| formula | symmetry | case | method | electron affinity χ [eV] |
|---|---|---|---|---|
| SnGe₂SeTe₂(112̄0) surface | P3m1 | 8.5 Å film | DFT-PBEsol | 4.08 |
| MoWS4 | - | sheet | DFT-PBE | 4.01 |